Simulation summary

According to rev-vdW-DF2, IrRuBaAs2 (I-4m2) has a mean atomic volume of 21.4 Å3/atom.

According to r²SCAN, Mo2HfCN2 (I4mm) has a mean atomic volume of 11.0 Å3/atom.